film of cubic antiperovskite Na3OCl(100) on orthorhombic P(010)
functional: r2SCAN+rVV10
work of separation: 0.537 J/m²
shortest distance across: 2.80 Å
interface dipole: -1.22 eV

R-3 ZnPtF6(01-12) on C2/c BiVO4(010)
functional: r2SCAN+rVV10
work of separation: 0.849 J/m²
shortest distance across: 2.03 Å
interface dipole: 1.56 eV